## Zr3Ni2Cu (P4/mmm, no. 123)
LDA results
calculated band gap: 0.00 eV

## Ba2LaNbO6 (C2/m, no. 12), +3% uniaxial strain along [010], other dimensions held
vdW-DF-C09 results
calculated band gap: 3.00 eV

## C18H14O2Se2 (P-1, no. 2), +1.5% biaxial strain in the (010) plane
HSE06+D3(BJ) results
calculated band gap: 1.24 eV

## Na2HfF6 (P-31m, no. 162)
DD-r2SCANH results
calculated band gap: 13.49 eV